Calculated properties

compound, system, method, remark, excess thickness due to the domain wall [pm]
(31-40)-oriented 180° domain wall in ZnS with the wurtzite structure, "IDB* with kinks 3.5 u.c. apart, migration step = shift of the existing kinks, +2% biaxial strain ⊥ c", r2SCAN+rVV10, this method missed its lab check, 9